DFT results

SnCu3 (Cmcm)
functional: DFT (r2SCAN)
magnetic moment per atom: 0.00 μB/atom